## ordered Hf0.5Zr0.5O2 (space group Pc), aluminum–lanthanum defect pair (Al_Hf–La_Zr), polar orthorhombic phase, Hf and Zr in alternate (001) planes, charge -2, atom: Al with 5 O at 1.82 to 2.01 Å, part of the defect
r2SCAN results
Al Bader charge q (ground state): 2.50 e

## initially clean Mo(211) after adsorption of 12.4 S atoms per nm², removal of one surface atom as Mo(g), 0.97 nm² supercell
rev-vdW-DF2//r2SCAN+rVV10 results
remark: not checked against measurements; a rebuilt layer, which a real surface needn't reach; an upper bound; r2SCAN+rVV10's magnetism here may be an artefact
energy cost of removal at the easiest site found, with any ligands abstracted from the surface: 6.98 eV

## monoclinic ZrO2, fluorine–fluorine defect pair (F_O–F_i), charge -1, spin 1/2, on the O site with 3 Zr at a mean 2.09 Å, about C1 symmetry, nucleus: Zr with 7 O at 2.07 to 2.32 Å, 3.37 Å from the atom with the most spin
PBEsol on HSE06 geometries results
remark: hardly checked against measurements for such a metal; the orbital term is left out, and may be large; the isotropic part lacks core polarization
Zr-91 spin-dipolar hyperfine constant A_dip (A∥ = A_iso + 2A_dip): 3.11 MHz

## saddle point for acidic hydrolysis of the Sn-O bond in Sn(OH)2F-OSn(OH)3, a cluster model of SnO2, by H3O⁺ in water, 3 further explicit waters, etchant at 1 mol/L, hydrolysis; at this point: Sn-O breaks
B3LYP-D4/C-PCM results
imaginary frequency magnitude: 90 1/cm

## orthorhombic (Pca2_1) HfO2(001) ferroelectric capacitor with N-terminated NbN(111) electrodes at zero bias, 8-cation-layer film, NaCl-type NbN coherently strained to it, single domain, atomically abrupt interfaces, cubic fluorite as the polarization reference
PBEsol on r2SCAN+rVV10 geometries results
remark: the same calculation in r2SCAN+rVV10 missed its lab check; an electrode reconstructed; includes any change in the interface's bonding
Φn(P away from electrode) − Φn(P toward electrode): -1.34 eV

## a-HfO2 (6.7 OH/nm²), reaction O-H* + TiCl4 → O-TiCl3* + HCl (first ligand exchange), cell area 1.19 nm²
r2SCAN+rVV10 results
remark: this method missed its lab check on barriers; a higher saddle may lie on the way; a lower path may exist; no saddle was found; one patch of a glass that a learned potential made
Ea (from the adsorbed state): 1.39 eV

## amorphous In-Ga-Zn-O (In:Ga:Zn = 4:2:3), In atom (with a share of the trapped electrons; neighbours O at 2.15, 2.16 and 2.20 Å; nearest metal In at 2.88 Å; 2.01 Å from the defect) at an O vacancy with one H 2.8 Å away (charge -1; as H on metal; the missing O was bonded to 3 In; the metals nearest to the vacant site are In at 1.9 Å, In at 2.0 Å, In at 2.5 Å, In at 3.1 Å and In at 3.2 Å)
HSE06 on r2SCAN geometries results
remark: such values missed their lab check, which had only other elements; a learned potential made the glass; metals trap two of the electrons, and in HSE06 such forms are almost never as stable as charge +1; the sign means little, as η is near 1
¹¹⁵In C_Q: -256 MHz
EFG asymmetry parameter η: 0.90

## In-Ga-O in the amorphous phase (In:Ga at. ratio 1:2), O atom (bonded to 1 In and 2 Ga; 2.86 Å from the defect) at an O vacancy holding one H (charge +1; as H on metal; the missing O was bonded to 3 Ga; nearest metals Ga at 1.7 Å, Ga at 1.9 Å, Ga at 2.2 Å, In at 3.2 Å and Ga at 3.7 Å)
HSE06 on r2SCAN geometries results
remark: such values missed their lab check; a learned potential made the glass; includes a lasting rearrangement of the glass
¹⁷O quadrupole coupling C_Q (eQV_zz/h): 4.85 MHz